DFT results

clean W(110) surface, F atom (bonded to C; one of 5 alike) of intact adsorbed hexafluoroacetylacetone (enol), coverage 0.88 per nm²
functional: RPBE ΔSCF on r2SCAN+rVV10 geometries
remark: its lab check passed, but had no case like this
Fermi-referenced F 1s XPS binding energy calibrated to a single measured peak: 687.36 eV